r2SCAN+SOC predicts that orthorhombic Al1 Ga1 In2 N1 Sb3 (Pmm2) has a volume per atom of 26.4 Å^3/atom. GGA-PBEsol gives Cs2Li4BiSb (Pmm2) a volume per atom of 31.6 Å^3/atom. GGA-PBEsol gives tetragonal Ca1 Hf1 N2 (I$\bar{4}$2d) a volume per atom of 16.1 Å^3/atom. vdW-DF gives monoclinic Ga1 In1 S1 Se2 (Cc) (-1% biaxial strain in the (010) plane) a volume per atom of 28.7 Å^3/atom. LDA predicts that rhombohedral N1 Si1 Zr2 (R$\bar{3}$m) has a volume per atom of 14.9 Å^3/atom. r²SCAN predicts that monoclinic Si3 Sr2 Zn1 (Cm) has a volume per atom of 22.6 Å^3/atom. r²SCAN gives tetragonal Mo2 Ti3 (I4/mmm) a volume per atom of 16.2 Å^3/atom. r²SCAN predicts that orthorhombic Ca1 S1 Se1 Sn1 (Pmm2) has a volume per atom of 25.8 Å^3/atom. r²SCAN predicts that Sr2AsCl (R-3m) has a volume per atom of 31.3 Å^3/atom. r2SCAN+D3(BJ)-ATM+SOC predicts that orthorhombic B4 Hf1 Ti1 (Immm) has a volume per atom of 9.2 Å^3/atom. MS0 predicts that monoclinic Cs1 Nb1 Rb2 Se3 Te1 (Cm) has a volume per atom of 40.9 Å^3/atom. r2SCAN+SOC gives TaVN2 (P-6) a volume per atom of 10.4 Å^3/atom.